Simulation summary

Calculations on a La dopant on a Zr site paired with a H interstitial defect (La_Zr–Hᵢ) in monoclinic ZrO₂ (charge -1, spin 1/2, about C1 symmetry, nucleus: O with 4 Zr at 2.14 to 2.26 Å, 2.19 Å from the atom with the most spin) with DD-PBE0 on HSE06 geometries (remark: this charge is never the stable one) yield a Fermi contact hyperfine coupling a_iso of ¹⁷O of -0.36 MHz, an anisotropic ¹⁷O hyperfine coupling constant b (A∥ = a + 2b) of -6.54 MHz, an eQV_zz/h at the ¹⁷O nucleus of -0.62 MHz and a N↑ − N↓ in the atom's Voronoi cell of 0.076 electrons.
Calculations on a C dopant on an O site paired with a C dopant on an O site (C_O–C_O) in HfO₂ (space group Pca2₁) (charge +1, spin 1/2, on the O site with 4 Hf at a mean 2.18 Å and the O site with 4 Hf at a mean 2.18 Å, about C1 symmetry, nucleus: O with 3 Hf at 2.05 to 2.12 Å, 2.7 Å from the atom with the most spin) with DD-PBE0 on HSE06 geometries (remark: the electron may be partly the host's own) yield a Fermi contact hyperfine coupling a_iso of ¹⁷O of -8.47 MHz, an anisotropic ¹⁷O hyperfine coupling constant b (A∥ = a + 2b) of -4.05 MHz, an eQV_zz/h at the ¹⁷O nucleus of 1.39 MHz and a N↑ − N↓ in the atom's Voronoi cell of 0.029 electrons.
With DD-PBE0 on HSE06 geometries, we obtain for a Ta interstitial defect (Taᵢ) in corundum (Al₂O₃) (charge +1, spin 1, about S6 symmetry, nucleus: O with 4 Al at 1.84 to 1.98 Å, 4.29 Å from the atom with the most spin, mean of 6 alike) a Fermi contact hyperfine coupling a_iso of ¹⁷O of -0.75 MHz, an anisotropic ¹⁷O hyperfine coupling constant b (A∥ = a + 2b) of -0.22 MHz and a N↑ − N↓ in the atom's Voronoi cell of 0.002 electrons.
With DD-PBE0 on HSE06 geometries, we obtain for a Sc dopant on a Hf site (Sc_Hf) in HfZrO₄ (space group Pc) (polar orthorhombic phase, Hf and Zr in alternate (001) planes, charge 0, spin 1/2, about C1 symmetry, nucleus: O with 2 Hf at 2.03 to 2.22 Å and 1 Zr at 2.16 Å, 2.58 Å from the atom with the most spin) (remark: a lower, rearranged state exists) a Fermi contact hyperfine coupling a_iso of ¹⁷O of -13.5 MHz, an anisotropic ¹⁷O hyperfine coupling constant b (A∥ = a + 2b) of -15.9 MHz, an eQV_zz/h at the ¹⁷O nucleus of 2.00 MHz and a N↑ − N↓ in the atom's Voronoi cell of 0.093 electrons.